First-principles data

[DFT (LDA)] C4H6N4O3S2 (P-1), -1% biaxial strain in the (100) plane (remark: doubtful): mh* (harmonic average over directions) = 5.588 m0
[WC] SrLi2InGe (I4mm): electronic DOS in a window of about ±0.2 eV centered on the Fermi energy = 0.470 states/eV per atom